Compound & Space group & System & Method & Result \\
\hline
Sc2SnSe4 & Fd-3m & - & TM & hole effective mass m$_{h}$* harmonically averaged over directions 0.434 m_0 \\
Ca$_{4}$OS$_{3}$ & Pmn2$_{1}$ & sheared by +2.4% between the [100] and [010] axes & HSE06 & lowest ω$_{opt}$(Γ) (< 0 if imaginary) 48.43 1/cm \\
NiLaCa$_{2}$Sr & P4/mmm & biaxially strained by -1.5% in the (100) plane & r2SCAN & lowest ω$_{opt}$(Γ) (< 0 if imaginary) 50.93 1/cm \\
SnMoS4 & R3m & - & r²SCAN+D3(BJ) & volume per atom 20 A^3/atom \\